Simulation summary

| Crystal | Symmetry | System | Functional | Remark | Surface formation energy with respect to the bulk and H2 molecules [J m-2] |
|---|---|---|---|---|---|
| diamond-cubic Ge | Fd-3m | (111) surface, 10.0 Å film, hydrogen-capped | DFT-r2SCAN | doubtful: it includes the strain energy of another functional's geometry | 0.281 |
| ordered Si0.5Ge0.5 | P-6m2, no. 187 | (11-20) surface, hydrogen-terminated film, 7.8 Å thick | DFT-PBE | doubtful: it includes the strain energy of another functional's geometry | 0.247 |
| elemental silicon | - | (110) surface, hydrogen-terminated film, 9.6 Å thick | PET-OMat-S (machine-learned potential) | - | 0.086 |
| 4H-SiC | P63mc | (10-10) surface, 5.3 Å film, hydrogen-capped | PBEsol+D3 | - | 0.073 |
| cubic diamond (carbon) | - | (111) surface, hydrogen-terminated film, 12.3 Å thick | DFT-r2SCAN | doubtful: it includes the strain energy of another functional's geometry | -0.948 |
| SnSi2Ge3 | P3m1 | (11-20) surface, 6.1 Å film, hydrogen-capped | DFT-PBEsol | doubtful: it includes the strain energy of another functional's geometry | 0.206 |
| ordered Ge0.25Si0.75 | P21/m, no. 11 | (010) surface, hydrogen-terminated film, 5.8 Å thick | DFT-PBE | - | 0.187 |
| SnSiGe2 | R3m | (11-20) surface, 8.4 Å film, hydrogen-capped | PET-MAD-S 1.6 (machine-learned potential) | - | 0.328 |